DFT results

Q: What does r2SCAN+rVV10 give for MoCl5 adsorbed on a full inhibitor layer of phenylphosphonic acid (bound by PhPO3H2 + OH* → PC6H6O3* + H2O; 3.4 per nm²), less one molecule per cell, on non-crystalline SiO2 with 4.1 surface OH groups per square nanometer (slab cell with a surface area of 1.45 nm²) (remark: one patch of a glass that a learned potential made; the slab has a lower form)?
A: The shortest distance from the molecule's Cl to the surface's H is 2.47 Å, the shortest distance from the molecule's Mo to an inhibitor's O is 2.06 Å, the height of the precursor's Mo above the undisturbed layer's top heavy atom is -1.1 Å and the net Bader charge of the adsorbed molecule is -0.15 e.

Task: estimate the PBE0-D3(BJ)//ωB97X-D3(BJ) result for the gas-phase ion-pair formation e⁻ + Ge(OMe) → Ge⁻ + OCH3⁺ (rearranged) + e⁻ (remark: not checked against measurements).
Answer: thermochemical threshold energy at 0 K 9.60 eV

Task: estimate the a collision-limit estimate on ωB97M(2)//PBE0-D3(BJ) result for the gas-phase reaction AlH2(SiH3) → AlH2 + SiH3 (remark: not checked against measurements).
Answer: log10 of an upper bound on the high-pressure rate constant in s⁻¹ (200 °C) -15.4, log10 of an upper bound on the high-pressure rate constant in s⁻¹ (300 °C) -9.9 and log10 of an upper bound on the high-pressure rate constant in s⁻¹ (400 °C) -5.9

Task: estimate the DFT-PBEsol result for CrB-type SrSi [Cmcm] (r²SCAN meta-GGA geometry, axes labelled b, a, c from longest to shortest).
Answer: ballistic conductance per area (across the (001) plane) 0.270 ×10¹⁵ S/m², ballistic conductance per area (across the (100) plane) 0.182 ×10¹⁵ S/m², ballistic conductance per area (across the (010) plane) 0.124 ×10¹⁵ S/m², ballistic conductance per area (across the (110) plane) 0.182 ×10¹⁵ S/m², ballistic conductance per area (across the (101) plane) 0.243 ×10¹⁵ S/m² and ballistic conductance per area (across the (011) plane) 0.259 ×10¹⁵ S/m²

Q: What does optB88-vdW//PBE0-D3(BJ) give for the gas-phase reaction Hf(CH3)2Cp2 → HfCp2 + C2H6 (remark: not checked against measurements; a ground state's spin is unsure)?
A: The reaction enthalpy at 298 K is 220.4 kJ/mol.

Q: What does optB88-vdW on rev-vdW-DF2 geometries give for an ordered monolayer of the carboxylic acid C13H26O2 (R-COOH → RCOO* + H*, R = dodecyl, H* on a surface anion) on bare monoclinic WO3(001) substrate (remark: this kind of calculation missed its lab check; at one density or more, protons moved, so the layer isn't quite the equation's product)?
A: The packing density with the lowest energy per molecule (out of 1.84 and 3.69) is 3.69 molecules/nm².

Task: estimate the DFT-r2SCAN result for an O atom (neighbours Ga at 1.83 Å (which has 4 O), Ga at 1.88 Å (4 O), Ga at 1.94 Å (3 O); 2.7 Å from the defect) at an O vacancy (charge +1; the missing O was bonded to 3 Ga; nearest metals Ga at 1.8 Å, Ga at 1.9 Å, Ga at 2.9 Å, Zn at 3.7 Å and Ga at 3.7 Å) in amorphous GaZnO_x (Ga/Zn = 5/1) (remark: not checked against measurements; a learned potential made the glass; this form is never the stable one in HSE06).
Answer: isotropic ¹⁷O hyperfine coupling -92.0 MHz, principal ¹⁷O hyperfine value (smallest in size) -83.0 MHz, principal ¹⁷O hyperfine value (middle in size) -83.0 MHz and principal ¹⁷O hyperfine value (largest in size) -110 MHz

Q: What does r2SCAN on HSE06 geometries give for the N_O–N_O pair in bixbyite In2O3 (charge +3, spin 1/2, about C1 symmetry, nucleus: In with 4 O at 2.06 to 2.12 Å and 2 N at 2.34 to 2.40 Å, 2.4 Å from the atom with the most spin)?
A: The quadrupole coupling eQVzz/h of ¹¹⁵In is 473 MHz and the net spin on the atom (in its Voronoi cell) is 0.009 electrons.